Calculated properties

- Hf-site Zn near the a-HfO₂/a-InGa₃Zn₂O₈ interface, within a-HfO₂, 5.6 Å beyond interface 2, first shell of 7 O: HSE06 (remark: one site in one model; shallow levels aren't counted; includes a wider rearrangement of the stack) equilibrium charge state for E_F = E_VBM of a-InGa₃Zn₂O₈ 2 e, stable charge q with the Fermi energy at the amorphous InGa₃Zn₂O₈ conduction-band edge -2 e